Computed values

Q: What does PBEsol on r2SCAN geometries give for Li on Zr's site in ZrB2 [P6/mmm] (rich limits set by the pure elements or spontaneous vacancies, ignoring other compounds) (remark: not checked against measurements; may not be converged with the cell's size)?
A: The solution energy (Zr-rich, Li from bulk Li) is 3.29 eV and the solution energy (B-rich, Li from bulk Li) is 0.05 eV.

Q: What does ωB97X-D3(BJ) give for the activated complex in the gas-phase protolytic reaction between TaCl5 and CH3SH that yields Ta(CH3S)Cl4 and HCl (singlet path)?
A: The H-Cl distance (forming bond) is 1.42 Å and the H-Cl Mayer bond order (forming bond) is 0.64.

Task: estimate the HSE result for the carbon-fluorine pair (C_Al–F_O) in alpha-alumina [R-3c] (charge +1, spin 1/2, about C1 symmetry, nucleus: O with 1 C at 1.39 Å and 3 Al at 1.97 to 2.16 Å, 1.39 Å from the atom with the most spin).
Answer: isotropic ¹⁷O hyperfine coupling a -15.4 MHz, axial ¹⁷O hyperfine coupling b (A∥ = a + 2b) -14.0 MHz, quadrupole coupling eQVzz/h of ¹⁷O -9.13 MHz, field-gradient asymmetry η 0.24, net spin on the atom (in its Voronoi cell) 0.069 electrons and net s spin on the atom (in its PAW sphere) 0.002 electrons

Task: estimate the RPBE on rescaled r2SCAN geometries result for an excess boron atom in a-Ti37Al27C36 (in one cell, at the most stable site, with nearby atoms C 1.55, C 1.63, Ti 2.19, Al 2.32, Al 2.33, Ti 2.33, Ti 2.48 Å away, without zero-point energy) (remark: not checked against measurements; a learned potential made the glass).
Answer: solution energy at the most stable site (per atom, from α-rhombohedral B) -0.86 eV